Simulation summary

Compound & Case & Theory & Remark & Result \\
\hline
splitting of chemisorbed C2H2 into adsorbed CHC and a hydrogen adatom on Si-terminated MoSi2(112) with the tetragonal structure & - & harmonic transition-state theory on RPBE//rev-vdW-DF2 & - & lg(k_fwd/s⁻¹) at 200 °C 4.1; lg(k_fwd/s⁻¹) at 300 °C 5.8; lg(k_fwd/s⁻¹) at 400 °C 6.9; log10 of the reverse rate constant in s⁻¹ at 300 °C, per site at unit coverages 2.7; log10 of the reactive sticking coefficient at 300 °C 0.0 \\
CHCHCHC(CH)CHC + O → CCHCHC(CH)CHC + OH reaction with all species adsorbed on Ru(0001) & - & harmonic transition-state theory on RPBE//rev-vdW-DF2 & - & log10 of the forward reaction rate per site in s⁻¹ at unit coverages and 200 °C -2.1; log10 of the forward reaction rate per site in s⁻¹ at unit coverages and 300 °C 0.6; log10 of the forward reaction rate per site in s⁻¹ at unit coverages and 400 °C 2.5; log10 of the reverse rate constant in s⁻¹ at 300 °C, per site at unit coverages 3.2 \\
reaction HI* + Br* → HBr* + I* on Mo(110) & - & harmonic transition-state theory on optB88-vdW//rev-vdW-DF2 & the same calculation in rev-vdW-DF2 missed its lab check on barriers & log10 of the forward reaction rate per site in s⁻¹ at unit coverages and 200 °C 10.7; log10 of the forward reaction rate per site in s⁻¹ at unit coverages and 300 °C 11.0; log10 of the forward reaction rate per site in s⁻¹ at unit coverages and 400 °C 11.2; log10 of the reverse rate constant in s⁻¹ at 300 °C, per site at unit coverages 11.9 \\
the reaction CH3OH* → CH3O* + H* on Ir(211) & - & harmonic transition-state theory on rev-vdW-DF2 & this method missed its lab check on barriers & lg(k_fwd/s⁻¹) at 200 °C 8.5; lg(k_fwd/s⁻¹) at 300 °C 9.2; lg(k_fwd/s⁻¹) at 400 °C 9.7; log10 of the reverse rate constant in s⁻¹ at 300 °C, per site at unit coverages 2.1; log10 of the reactive sticking coefficient at 300 °C -0.1 \\
reaction CN* → C* + N* on Ni-terminated δ-Ni2Si(100) (axes b < a < c) & - & harmonic transition-state theory on optB88-vdW//rev-vdW-DF2 & the same calculation in rev-vdW-DF2 missed its lab check on barriers; the surface itself rearranges; a much lower path may exist & lg(k_fwd/s⁻¹) at 200 °C -17.2; lg(k_fwd/s⁻¹) at 300 °C -12.0; lg(k_fwd/s⁻¹) at 400 °C -8.4; log10 of the reverse rate constant in s⁻¹ at 300 °C, per site at unit coverages 2.3 \\
Ti(CH3)Br3* → TiBr3* + CH3* on Al-terminated Al3Ti(110) & - & harmonic transition-state theory on rev-vdW-DF2 & this method missed its lab check on barriers; a stray imaginary mode, so a lower structure may lie near; no saddle was found on the path & lg(k_fwd/s⁻¹) at 200 °C 9.3; lg(k_fwd/s⁻¹) at 300 °C 10.3; lg(k_fwd/s⁻¹) at 400 °C 11.1 \\
reaction HI* + Cl* → HCl* + I* on Rh(111) & - & harmonic transition-state theory on optB88-vdW//rev-vdW-DF2 & the same calculation in rev-vdW-DF2 missed its lab check on barriers & log10 of the forward reaction rate per site in s⁻¹ at unit coverages and 200 °C 11.8; log10 of the forward reaction rate per site in s⁻¹ at unit coverages and 300 °C 11.9; log10 of the forward reaction rate per site in s⁻¹ at unit coverages and 400 °C 11.9; log10 of the reverse rate constant in s⁻¹ at 300 °C, per site at unit coverages 7.0 \\
*AlH(CH3)2Cl + *RuCl(CO)3 → *Al(CH3)2Cl + *RuHCl(CO)3 on Al-terminated RuAl(100) & - & harmonic transition-state theory on r²SCAN+rVV10//rev-vdW-DF2 & the same calculation in rev-vdW-DF2 missed its lab check on barriers; no saddle, as the path falls straight to the products & log10 of the forward reaction rate per site in s⁻¹ at unit coverages and 200 °C -0.2; log10 of the forward reaction rate per site in s⁻¹ at unit coverages and 300 °C 2.1; log10 of the forward reaction rate per site in s⁻¹ at unit coverages and 400 °C 3.7; log10 of the reverse rate constant in s⁻¹ at 300 °C, per site at unit coverages 5.8 \\
surface reaction AlCl* ⟶ Al* + Cl* on the Al/Ni-terminated NiAl(110) slab & - & harmonic transition-state theory on r²SCAN+rVV10//rev-vdW-DF2 & the same calculation in rev-vdW-DF2 missed its lab check on barriers; the saddle has no imaginary mode on a rigid slab & lg(k_fwd/s⁻¹) at 200 °C -1.3; lg(k_fwd/s⁻¹) at 300 °C 1.1; lg(k_fwd/s⁻¹) at 400 °C 2.7; log10 of the reverse rate constant in s⁻¹ at 300 °C, per site at unit coverages 11.6; log10 of the reactive sticking coefficient at 300 °C 0.0 \\
the reaction Ni(tmeda)* → Ni(CH3N(CH3)CH2CHN(CH3)CH3)* + H* on Ni(111) & tmeda: tetramethylethylenediamine & harmonic transition-state theory on r²SCAN+rVV10//rev-vdW-DF2 & the same calculation in rev-vdW-DF2 missed its lab check on barriers; the barrier may be too low, as DFT didn't follow the whole path & lg(k_fwd/s⁻¹) at 200 °C -2.7; lg(k_fwd/s⁻¹) at 300 °C 0.2; lg(k_fwd/s⁻¹) at 400 °C 2.3; log10 of the reverse rate constant in s⁻¹ at 300 °C, per site at unit coverages 3.7 \\
the reaction SiF4* → SiF3* + F* on Co/Si-terminated CoSi(100) & - & harmonic transition-state theory on RPBE//rev-vdW-DF2 & DFT didn't follow the whole path; the reactant is unbound in this method, so this means little & lg(k_fwd/s⁻¹) at 200 °C -0.3; lg(k_fwd/s⁻¹) at 300 °C 1.8; lg(k_fwd/s⁻¹) at 400 °C 3.3 \\
reaction H2* + Cl* → HCl* + H* on Al/Ir-terminated IrAl(110) & - & harmonic transition-state theory on optB88-vdW//rev-vdW-DF2 & the same calculation in rev-vdW-DF2 missed its lab check on barriers; only an estimate, as no saddle converged & log10 of the forward reaction rate per site in s⁻¹ at unit coverages and 200 °C -4.5; log10 of the forward reaction rate per site in s⁻¹ at unit coverages and 300 °C -2.0; log10 of the forward reaction rate per site in s⁻¹ at unit coverages and 400 °C -0.3; log10 of the reverse rate constant in s⁻¹ at 300 °C, per site at unit coverages 1.6 \\